DFT results

* monoclinic K₂CeAg₂S₄ (C2/m, #12), -3% uniaxial strain parallel to [001]: r²SCAN longest Ce–neighbour distance in the first coordination sphere 2.780 angstrom, mean transverse strain ε_trans 0.742 %
* orthorhombic Ce₂N₂Cl₅ (Cmmm, #65), at a pressure of 1 GPa: r²SCAN longest Ce–neighbour distance in the first coordination sphere 2.019 angstrom, volume change -3.489 %
* orthorhombic La₃CeCu₂O₈ (Amm2, #38), at a pressure of 4 GPa: GGA-PBEsol longest Ce–neighbour distance in the first coordination sphere 2.246 angstrom, volume change -2.504 %
* CeRu2CP (Cmcm), +2.25% biaxial strain in the (001) plane: r²SCAN longest Ce–neighbour distance in the first coordination sphere 2.685 angstrom, lattice strain Δd/d0 of the (001) planes -1.809 %